Simulation summary

crystal  symmetry  system  method  remark  ionization energy [eV]
Se3Ta2(010) surface  P21/m  5.0 Å film  HSE12  -  5.04
IrAsTe  P213  (001) surface, 15.4 Å film  BLYP  -  4.49
TlSe-type thallium indium ditelluride(101) surface  -  5.4 Å film  PBEsol  -  4.92
SrCaSn  F-43m  (110) surface, 8.2 Å film  PBEsol  -  3.30
N3ScY2(010) surface  Immm  7.1 Å film  PBEsol  -  3.26
Rb2VCl3F  Immm  (100) surface, 4.2 Å film  r2SCAN  not the ground state  3.32
BeCd3S4(100) surface  I-42m  8.4 Å film  r2SCAN  -  6.30
AlAs5Ga2In2(100) surface  I-4m2  6.2 Å film  HSE12s+SOC  -  5.34
Cl2F2La2Se  R-3m  nanosheet, 2 layers  HSE06+D3  -  7.36
Ba2F2Fe2OSe2(100) surface  I4/mmm  4.1 Å film  PBEsol  -  4.23
BaCa4Te5(110) surface  C2/m  8.6 Å film  r2SCAN  -  4.86
PbO2  C2/m  (001) surface, 8.4 Å film  r2SCAN  -  7.78